Calculations on La2Co3Al9 (Cmcm) with PBE yield a net magnetic moment of 0.00 μB per atom.
Calculations on CdHgSTe (P3m1) (-1.2% uniaxial strain along [0001]) with WC yield a calculated band gap of 0.00 eV.
Calculations on tetragonal Mn-Pd-Zn compound Mn2PdZn (P4/mmm, tetragonal) (under biaxial strain of -1.2% in the (001) plane) with PBEsol (remark: not the ground state) yield a density of states within about 0.2 eV of the Fermi level of 0.629 states/eV per atom, a mean Fermi velocity of 4.118 10⁵ m/s, a spin polarisation near the Fermi level of -41.40 % and a largest spin moment on one atom of 3.651 μB.
With r²SCAN, we obtain for trigonal ordered NbS1.5Se0.5 (P3m1, trigonal) (under biaxial strain of -1% in the (0001) plane) a density of states within about 0.2 eV of the Fermi level of 0.836 states/eV per atom.